ωB97M-V/SMD//B3LYP-D4 gives the second transition state of Al-Sb bond rupture in the wet etching of AlSb by aqueous OH⁻ (cluster model Al(OH)₂(H₂O)-SbH₂) (3 further explicit waters, etchant at 1 mol/L, hydrolysis; at this point: H transfer) a q_IAO(central Al) of 1.52 e and an IAO partial charge of the leaving antimony atom of -0.19 e.